Simulation summary

[FeCl6]³⁻ dissolved in water (sextet state, octahedral geometry) was studied in B3LYP-D4/C-PCM with no outer waters, where its ZPVE equals 13.7 kJ/mol, its harmonic vibrational wavenumber of the in-phase Fe–ligand stretch equals 243 cm⁻¹ and its iron coordination number (CN) equals 6.
Within B3LYP-D4/C-PCM with no outer waters, the C3H2O4 dianion in water (singlet; ligand, in any protonation state: malonate) is found to have a ZPVE of 134.9 kJ/mol.
Within B3LYP-D4/C-PCM with no outer waters, aqueous [VO2Cl2]⁻ (tetrahedral, singlet) is found to have a ZPVE of 23.1 kJ/mol and a vanadium coordination number (CN) of 4.
[BiF5]²⁻ dissolved in water (five-coordinate, distorted square pyramid, S = 0) was studied in B3LYP-D4/C-PCM with no outer waters, where its ZPVE equals 15.6 kJ/mol and its bismuth coordination number (CN) equals 5.
Within B3LYP-D4/C-PCM with no outer waters, [SnF4]²⁻ dissolved in water (four-coordinate seesaw, total spin 0) is found to have a ZPVE of 12.1 kJ/mol and a tin coordination number (CN) of 4.
aqueous [WO3(O2)]²⁻ (roughly trigonal bipyramidal, singlet, ligand bound by 2 O; ligand, in any protonation state: peroxide) was studied in B3LYP-D4/C-PCM with no outer waters, where its ZPVE equals 34.3 kJ/mol and its tungsten coordination number (CN) equals 5.
aqueous [SiO2F2]²⁻ (tetrahedral, singlet) was studied in B3LYP-D4/C-PCM with no outer waters, where its ZPVE equals 30.7 kJ/mol and its silicon coordination number (CN) equals 4.
[PtCl4]²⁻ dissolved in water (square-planar geometry, singlet state) was studied in B3LYP-D4/C-PCM with no outer waters, where its ZPVE equals 10.9 kJ/mol, its harmonic vibrational wavenumber of the in-phase Pt–ligand stretch equals 303 cm⁻¹ and its platinum coordination number (CN) equals 4.
[PbCl3]− in water (trig. pyramidal, 2S + 1 = 1) was studied in B3LYP-D4/C-PCM with no outer waters, where its ZPVE equals 4.8 kJ/mol, its harmonic vibrational wavenumber of the in-phase Pb–ligand stretch equals 210 cm⁻¹ and its lead coordination number (CN) equals 3.
[TeF5]− in water (five-coordinate, distorted square pyramid, S = 0) was studied in B3LYP-D4/C-PCM with no outer waters, where its ZPVE equals 22.5 kJ/mol and its tellurium coordination number (CN) equals 5.
Within B3LYP-D4/C-PCM with no outer waters, C5H5N(aq) (singlet; ligand, in any protonation state: pyridine) is found to have a ZPVE of 232.2 kJ/mol.
Within B3LYP-D4/C-PCM with no outer waters, HCN(aq) (singlet, protonated at C; ligand, in any protonation state: cyanide) is found to have a ZPVE of 43.0 kJ/mol.
Within B3LYP-D4/C-PCM with no outer waters, [VOF5]³⁻ dissolved in water (octahedrally coordinated, doublet spin state) is found to have a ZPVE of 29.3 kJ/mol and a vanadium coordination number (CN) of 6.
Within B3LYP-D4/C-PCM with no outer waters, the C6H4NO2 monoanion in an aqueous medium (singlet; ligand, in any protonation state: picolinate) is found to have a ZPVE of 238.0 kJ/mol.